tetragonal Zn2AuLa3 (space group P4/mmm, no. 123) by PET-OMAD-S (machine-learned potential) (remark: doubtful: it relaxed to a cell whose proportions differ from the given one's by over 8%) -> bulk modulus B0 55 GPa
hexagonal NiS(10-10), 5.9 Å film by r²SCAN -> DOS within ~0.2 eV of EF 0.520 states/eV per atom
orthorhombic Ga3Ir3TiHf2Ca3 (space group Imm2, no. 44) by PET-OMat-S+D3(BJ) (machine-learned potential) -> transverse elastic wave velocity in the polycrystal 2.212 km s⁻¹, Debye temperature derived from elastic moduli 286.9 K
cubic Laves phase Cr2Ti, substitutional Nb on the Ti site (Nb_Ti), 1 in 8 by HSE06 -> energy of substitution -0.06 eV
tetragonal PtS (space group P42/m, no. 84), substitutional Zn on the Pt site (Zn_Pt) (site 3 of 3), 1 in 16 by CAM-B3LYP -> computed maximum gap around the Fermi energy 4.104 eV, computed E_gap (HOMO-LUMO) 4.104 eV; vs observed: undoped PtS (P42/mmc): optical gap = 0.8 eV (298 K)
trigonal InAl2Si3C3N3 (space group P31m, no. 157) by SCAN+rVV10 -> cell volume per atom 11.0 Å³/atom
monoclinic SnTiHfS6 (space group Cm, no. 8), freestanding sheet, 2 layers by HSE06+D3(BJ) -> computed energy gap 1.50 eV
NbW2Mo8 (space group C2/m), (100) surface, 16.8 Å film by PET-OMat-S (machine-learned potential) -> surface formation energy 3.39 J/m2
trigonal Bi2Ti6N (space group P-3m1, no. 164), neutral interstitial O (O_i), 27-atom cell by LDA -> DOS within ~0.4 eV of EF 1.060 states/eV per atom
trigonal FeMgRb2H6(11-20) (space group P-3m1, no. 164), 11.9 Å film by HSE12s -> computed min. direct gap 2.885 eV
Zn2SnGeO6 (space group R3) by GGA-PBEsol -> computed energy gap 1.41 eV
monoclinic W2LaRbO8 (space group C2/m, no. 12), substitutional P on the O site (P_O) (site 4 of 5), 1 in 16 by GGA-PBEsol -> net magnetic moment of the simulation cell (spin only) 1 μB
monoclinic Sc6As2S (space group C2/m, no. 12) by PET-OMAD-S (machine-learned potential) -> bulk modulus B0 79 GPa
cubic Li2O (space group Fm-3m, no. 225), substitutional Ru on the Li site (Ru_Li), 1 in 32 by HSE06 -> unit cell dimension a 4.629 angstrom, doped-site bond distance d_avg, averaged over the 4 nearest neighbours 2.211 angstrom, relative change in mean atomic volume 3.792 %
tetragonal Al2Ni2PtRu(110) (space group P4mm, no. 99), 9.9 Å film by r²SCAN -> electron work function 4.95 eV
tetragonal CuPd9Pt2 (space group P4/mmm, no. 123) by HSE06 -> formation energy per atom -0.06 eV per atom